Calculated properties

With GGA-PBEsol, we obtain for Y2CN2O2 (space group P-3m1) (remark: without LO-TO splitting) a top optical phonon of 2145 cm-1.
Calculations on Cs2CdSeS (space group No. 46) with LDA yield an energy of formation of -1.08 eV/atom.
Calculations on TiAgZnIn (space group No. 35) with HSE yield a density of states within about 0.4 eV of the Fermi level of 0.419 states/eV per atom.
With LAK, we obtain for Mg3HfTi2Ir3Al3 (space group No. 44) (remark: doubtful) a hole mass (harmonic mean over directions) of 0.725 m_e.
Calculations on Y6SbAs3Se2 (space group C2) with HSE12s yield a volume of 25.1 Å³/atom.
With OFR2, we obtain for Y2AsTe (space group R-3m) an energy of formation of -1.67 eV/atom.
Calculations on Cd2Zn3Se3Te2 (space group R3m) (+1% biaxial strain in the (11-20) plane) with HISS+SOC yield a theoretical smallest direct gap of 0.874 eV, an energy relative to the unstrained cell of 1.682 meV/atom and a mean in-plane stress, positive in tension of 0.986 GPa.
With LDA, we obtain for CuSnSb (space group No. 31) (remark: doubtful: it includes the strain energy of another functional's geometry) an energy of formation of 0.03 eV/atom.
With PET-OMAD-S (machine-learned potential), we obtain for Pb4Si3C (space group No. 156) a volume of 26.7 Å³/atom.
Calculations on GeSi3 (space group C2/m) with HSE yield a theoretical smallest direct gap of 1.405 eV.
Calculations on AlNiCu (space group Imma) with PET-OMat-S (machine-learned potential) yield a volume of 12.6 Å³/atom.
With GGA-PBEsol, we obtain for Au2AgSb2Sn (space group No. 115) (remark: without LO-TO splitting) a top optical phonon of 143 cm-1.